First-principles data

Q: What does MACE-MPA-0 (machine-learned potential) give for cubic CrIr₂Sn in Fm3̄m?
A: The heat of formation is -0.01 eV/atom.

Task: estimate the DFT (PBEsol) result for BaYPt4 in F-43m.
Answer: heat of formation -0.85 eV/atom

Q: What does DFT (PBEsol) give for NiAlSn in I4mm?
A: The heat of formation is -0.13 eV/atom.

Task: estimate the mBEEF result for cubic Zn₃CuSe₄ in P4̄3m.
Answer: heat of formation -0.54 eV/atom

Q: What does PET-MAD-S 1.6 (machine-learned potential) give for rhombohedral Sr₃Bi₂ in R3̄c?
A: The heat of formation is -1.03 eV/atom.

Task: estimate the HSE06 hybrid DFT result for rhombohedral Sc₂Rh₄ZnIn in R3̄m.
Answer: heat of formation -1.05 eV/atom

Task: estimate the rMS-RPBEl result for orthorhombic Sr₂FeO₃H in Immm (remark: doubtful: it includes the strain energy of another functional's geometry).
Answer: heat of formation -1.78 eV/atom

Task: estimate the r2SCAN meta-GGA result for cubic PdAgZnAl in P4̄3m.
Answer: heat of formation -0.40 eV/atom

Q: What does r2SCAN meta-GGA give for monoclinic Zn₂MnWO₆ in P2₁/c (remark: doubtful: it includes the strain energy of another functional's geometry)?
A: The heat of formation is -1.96 eV/atom.

Task: estimate the MACE-MPA-0 (machine-learned potential) result for orthorhombic CrCo₄Ga₃ in Pmmm.
Answer: heat of formation -0.17 eV/atom

Q: What does RPA@r²SCAN give for orthorhombic IrPTe in Pmn2₁?
A: The heat of formation is -0.51 eV/atom.

Q: What does HSE06 hybrid DFT give for Ca3Ga in P4/mmm?
A: The heat of formation is -0.23 eV/atom.